Calculated properties

DFT (PBEsol) predicts that TiO2 (structure type α-PbO2) with Ce-for-Ti substitution at a level of 1 Ce per 16 f.u. (unstressed) (remark: the same calculation in r2SCAN+rVV10 missed its lab check; the rutile cell can't hold a distortion that may lower it; these methods wrongly put other TiO2 phases below rutile; the α-PbO2-type cell's phonons weren't tested) has an energy difference ΔE relative to the rutile structure of -42.0 meV per formula unit.

r2SCAN meta-GGA gives Zn-on-Si substitutional defect near the amorphous SiO2/amorphous InGaZnO4 heterointerface (1.1 Å deep in the a-SiO2 layer measured from interface 1, bonded to 4 O) (remark: one site in one model; shallow levels aren't counted; includes a wider rearrangement of the stack) an equilibrium charge state for EF = E_VBM of a-InGaZnO4 of 0.00 e and a defect charge state with the Fermi level at the conduction band edge of amorphous InGaZnO4 of -2 e.

HSE06 hybrid DFT predicts that the magnesium–nitrogen complex (MgHf–NO) in HfZrO4 (HZO) in Pc, No. 7 (polar orthorhombic phase, Hf and Zr in alternate (001) planes, charge +2, spin 1/2, on the O site with 2 Hf and 1 Zr at a mean 2.11 Å, about C1 symmetry, nucleus: O with 1 N at 1.34 Å, 1 Mg at 2.09 Å, 1 Zr at 2.39 Å and 1 Hf at 2.89 Å, 1.34 Å from the atom with the most spin) has a ¹⁷O Fermi contact term of -22.4 MHz, an anisotropic ¹⁷O hyperfine coupling constant b (A∥ = a + 2b) of -36.7 MHz, an oxygen-17 quadrupole coupling constant (QCC) of -12.3 MHz, a ηQ of 0.38, an atomic spin population (Voronoi partitioning) of 0.197 electrons and an integrated s spin density inside the atomic PAW sphere of 0.004 electrons.

G0W0@ωB97X-D3(BJ)//ωB97X-D3(BJ) predicts that gaseous LaCl2(NEtMe) (name: dichloro(ethylmethylamido)lanthanum) (remark: not checked against measurements) has a binding energy of occupied level 1 counted down from the HOMO, degenerate levels counted once of 8.6 eV, a binding energy of occupied level 2 counted down from the HOMO, degenerate levels counted once of 10.4 eV, a binding energy of occupied level 3 counted down from the HOMO, degenerate levels counted once of 10.9 eV, a binding energy of occupied level 4 counted down from the HOMO, degenerate levels counted once of 11.1 eV, a binding energy of occupied level 5 counted down from the HOMO, degenerate levels counted once of 11.2 eV and a binding energy of occupied level 6 counted down from the HOMO, degenerate levels counted once of 11.3 eV.

r2SCAN meta-GGA gives MoSi2 in P6222 (C40 structure, in tension along [0001], other stresses relaxed) (remark: treated as a metal, though r2SCAN gives it a small gap; past the first instability in r2SCAN) a smallest Christoffel matrix eigenvalue ρv² over all directions at 15% tensile strain of 73.9 GPa and a smallest Christoffel matrix eigenvalue ρv² over all directions at 22.5% tensile strain of 34.4 GPa.

r2SCAN+rVV10 predicts that the reaction Ge-S + HCl → Ge-Cl + H-S of one molecule with one Ge-S bond in a-GeS2 (local environment of one typical 2.22 Å bond before the molecule approaches: 4 S around the attacked Ge, 2 Ge around the departing S, with a 106° bond angle at the latter) (remark: a learned potential made the glass) has a net atomic charge on the attacked Ge (Bader) of 1.41 e and a Bader charge on the leaving S atom of -0.70 e.

ωB97X-D3(BJ) gives the prereaction complex for the ligand exchange Hf(CH3O)(CH3)3(g) + Al(CH3)3(g) → Hf(CH3)4(g) + Al(CH3O)(CH3)2(g) (singlet state) a ΔS with respect to the free reactants at 298 K and 1 bar of -203.7 J/(mol K), a length of the additional Hf-Al bond between the two reactants of 2.69 angstrom, a MBO of the extra Hf–Al bond between the two reactants of 0.27, a length of the additional Hf-C bond between the two reactants of 2.64 angstrom, a MBO of the extra Hf–C bond between the two reactants of 0.32 and a length of the additional C-Al bond between the two reactants of 2.03 angstrom.

PBEsol on rescaled r2SCAN geometries predicts that Cl trapped at a vacancy of Si in CoSi in P213 (Cl next to 7 Co and 3 Si, including the vacancy's formation, Cl taken from HCl with release of H2, removed Si referred to the pure element) (remark: not checked against measurements) has a solution energy E_sol excluding zero-point energy of 5.28 eV and an energy of solution corrected for zero-point vibrations using r2SCAN frequencies of 5.28 eV.

HSE06 hybrid DFT gives chromium incorporated on the aluminum sublattice (CrAl) in wurtzite aluminum nitride in P63mc, No. 186 (charge -2, spin 5/2, about C3v symmetry, nucleus: Al with 4 N at 1.87 to 1.90 Å, 5.3 Å from the atom with the most spin, mean of 6 alike) (remark: the isotropic part lacks core polarization) an aluminum-27 A-tensor principal value closest to zero of 1.12 MHz, an intermediate-magnitude principal value of the ²⁷Al hyperfine tensor of 1.14 MHz and a largest-magnitude principal value of the ²⁷Al hyperfine tensor of 1.64 MHz.

r2SCAN+rVV10 predicts that an MFM capacitor at 0 V (ferroelectric: Pca21 Hf0.5Zr0.5O2 (111), both electrodes: Pt (111)) (6 cation planes thick, ordered alloy, fcc Pt strained to fit the film, abrupt single-domain model, polarization counted from cubic fluorite, with 1/2 O added and 1/2 H added for each outermost cation at its top interface, polarized away from the top interface, at the interface that the polarization points toward) (remark: not checked against measurements; an electrode reconstructed) has a film–electrode spacing, measured from the outermost cations to the first electrode plane of 2.78 angstrom, an intralayer buckling of the electrode's 1st layer of 0.26 angstrom, a Q_Bader/A of the electrode's nearer half of -1.51 e/nm², an average net Bader charge of the outermost O in the film of -1.23 e and a maximum protrusion of film oxygen beyond the film's outermost cations of 0.83 angstrom.

r2SCAN+rVV10 predicts that one Kr atom in amorphous MgAl2O4 (at one cell's bottleneck, in a ring of 5 Al and 5 O atoms, centred 1.59 Å from the nearest atom of the undisturbed glass, closest contact Kr to O 2.54 Å) (remark: a learned potential made the glass; bonds of the glass change; a lower path may be missing; the top is approximate, as no saddle converged) has a jump distance of 4.2 angstrom, a maximum host-atom displacement between the endpoints of the migration step of 0.9 angstrom, a ΔE‡ for that one hop from the shallower to the deeper site (coarser settings) of 1.31 eV and a hopping barrier for that one jump from its deeper minimum, using coarser settings of 1.98 eV.

HISS gives the silicon–vacancy complex (SiGa–VGa) in InGaZnO4 (IGZO) in P2/m, No. 10 (ordered cations, spin moment of 1 μB in the -1 charge state and 0 μB in the -2 charge state, with the -1 state in a metastable geometry) (remark: one charge is never the lowest (negative U); such values missed their lab check) a 0 K emission peak width (FWHM) for capture of a CBM electron by the -1 charge state of 0.51 eV and a luminescence band width at 0 K for capture of a hole by the defect with charge -2 of 0.41 eV.